DFT results

According to DD-PBE0 on HSE06 geometries, Ru on Zn's site in wurtzite ZnO [P63mc] (charge +1, spin 5/2, about C3v symmetry, nucleus: Zn with 4 O at 1.95 to 2.01 Å, 3.3 Å from the atom with the most spin, mean of 6 alike) (remark: the isotropic part lacks core polarization) has a ⁶⁷Zn Fermi contact parameter a of 0.22 MHz and a ⁶⁷Zn anisotropic hyperfine constant b (A∥ = a + 2b) of 0.20 MHz.